Calculated properties

ZnPbF6 in R-3, Au substituting for Zn, 1 in 4 by HSE06 → calculated gap between the highest occupied and lowest unoccupied levels 1.658 eV, total spin moment ms of the cell 1 Bohr magnetons, maximum site-projected spin moment 0.740 Bohr magnetons
Ga1 In2 Mg1 in I-4m2, #119 by PBEsol → C13 41.29 GPa, C33 61.64 GPa, C44 10.06 GPa, Poisson's ratio (Hill) 0.406, longitudinal sound speed in the polycrystalline material 3.156 km s⁻¹, S-wave velocity of the polycrystalline material 1.257 km s⁻¹